Computed values

We ran r²SCAN+rVV10 on EuSn2Br6 (R-3m) and found that its volume is 34 Å³/atom.